Computed values

Calculations on TiWN (P4/nmm, no. 129) with HSE06 yield a lowest ω_opt(Γ) (< 0 if imaginary) of 140.2 cm^-1.

With r2SCAN+D3(BJ), we obtain for C20H28I2O4 (P21/c, no. 14) a lowest ω_opt(Γ) (< 0 if imaginary) of 18.96 cm^-1.

Calculations on Ru2CoAl (P4/mmm, no. 123) with PET-OMat-S (machine-learned potential) yield a lowest ω_opt(Γ) (< 0 if imaginary) of 76.49 cm^-1.

Calculations on MgNb3Ir2NiIn2 (Amm2, no. 38) with PBEsol yield a lowest ω_opt(Γ) (< 0 if imaginary) of 80.44 cm^-1.

Calculations on MnIrCuZn (F-43m, no. 216) with PET-OMat-S (machine-learned potential) (remark: not the ground state) yield a lowest ω_opt(Γ) (< 0 if imaginary) of 128.8 cm^-1.

Calculations on CsCdInCl6 (P312, no. 149) with PET-MAD-S 1.6+D3(BJ) (machine-learned potential) yield a lowest ω_opt(Γ) (< 0 if imaginary) of 44.71 cm^-1.

With MACE-MPA-0 (machine-learned potential), we obtain for Y2NiZn (P21/m, no. 11) a lowest ω_opt(Γ) (< 0 if imaginary) of 65.02 cm^-1.

Calculations on C3H5N3O4 (Cc) (at 3 GPa) with r2SCAN+D3(BJ) yield a lowest ω_opt(Γ) (< 0 if imaginary) of 71.63 cm^-1.

With PBEsol, we obtain for ScPdGa (P63/mmc) a lowest ω_opt(Γ) (< 0 if imaginary) of 68.73 cm^-1.

With PBEsol, we obtain for TlHgSbBr6 (P312) a lowest ω_opt(Γ) (< 0 if imaginary) of 15.64 cm^-1, a mean electronic dielectric constant ε_∞ of 5.143 and a zero-frequency electronic refractive index (directional average) of 2.268.

Calculations on InGeSb (R3m, no. 160) with LDA yield a lowest ω_opt(Γ) (< 0 if imaginary) of 61.83 cm^-1.

Calculations on Mn3Pd3Pt2Ni2 (P4mm, no. 99) with PET-OMat-S (machine-learned potential) yield a lowest ω_opt(Γ) (< 0 if imaginary) of 45.45 cm^-1.

Calculations on Rh3Ni3Cu2Al8 (P4/mmm, no. 123) with PBEsol yield a lowest ω_opt(Γ) (< 0 if imaginary) of 94.80 cm^-1.

Calculations on LiCd2GaSe4 (I-4, no. 82) with PBEsol yield a lowest ω_opt(Γ) (< 0 if imaginary) of 48.46 cm^-1.

With MACE-MPA-0 (machine-learned potential), we obtain for a two-dimensional (2D) nanosheet of Sn2ZrS6 a lowest ω_opt(Γ) (< 0 if imaginary) of 33.67 cm^-1.

Calculations on AuCd2SnBi (P3m1, no. 156) with MACE-MPA-0 (machine-learned potential) yield a lowest ω_opt(Γ) (< 0 if imaginary) of 54.76 cm^-1.

Calculations on MnTiSb2 (P-3m1, no. 164) with HSE12 yield a lowest ω_opt(Γ) (< 0 if imaginary) of 125.4 cm^-1.

With SevenNet-l3i5 (machine-learned potential), we obtain for LaSnAgN (Cmcm, no. 63) a lowest ω_opt(Γ) (< 0 if imaginary) of -310.8 cm^-1.

Calculations on Mg4RhHg2Ag (R-3m, no. 166) with SevenNet-0 (machine-learned potential) yield a lowest ω_opt(Γ) (< 0 if imaginary) of 36.24 cm^-1.

With BLYP, we obtain for Ag3TlTiS4 (P-43m, no. 215) a lowest ω_opt(Γ) (< 0 if imaginary) of 35.13 cm^-1.

With PET-MAD-S 1.6 (machine-learned potential), we obtain for Ag2GeS2Te (Imm2, no. 44) a lowest ω_opt(Γ) (< 0 if imaginary) of 26.97 cm^-1.

Calculations on Pt2Al3 (P-3m1, no. 164) (under uniaxial strain of +1.2% in the [0001] direction) with PET-OMat-S (machine-learned potential) yield a lowest ω_opt(Γ) (< 0 if imaginary) of 103.9 cm^-1.

With PET-MAD-S 1.6 (machine-learned potential), we obtain for HfTiAsP (P63mc, no. 186) a lowest ω_opt(Γ) (< 0 if imaginary) of 83.59 cm^-1.

Calculations on RbNaAg2Se2 (C2/m, no. 12) with r2SCAN+D3(BJ)-ATM yield a lowest ω_opt(Γ) (< 0 if imaginary) of -33.18 cm^-1, a mean electronic dielectric constant ε_∞ of 4.223 and a zero-frequency electronic refractive index (directional average) of 2.055.